[PET-OMat-S (machine-learned potential)] γ-Nb4N3 (I4/mmm), +1.5% uniaxial strain along [110], other dimensions held: energy relative to the unstrained structure = 3.552 meV atom⁻¹, uniaxial stress (tension positive) = 5.949 GPa
[DFT (PBEsol)] cubic perovskite Cl3CsPb, -1% biaxial strain parallel to (001): energy relative to the unstrained structure = 1.928 meV atom⁻¹, mean in-plane normal stress in the tension-positive convention = -0.700 GPa
[PET-OMAD-S (machine-learned potential)] C4Nb3ScY (Cm, No. 8), (001) in-plane biaxial strain of +2.4%, no out-of-plane cell relaxation: energy relative to the unstrained structure = 20.90 meV atom⁻¹, mean in-plane normal stress in the tension-positive convention = 9.810 GPa
[PET-OMAD-S (machine-learned potential)] CdPb6S7 (I4/mmm, No. 139), -1% biaxial strain parallel to (001): energy relative to the unstrained structure = 2.212 meV atom⁻¹, mean in-plane normal stress in the tension-positive convention = -1.454 GPa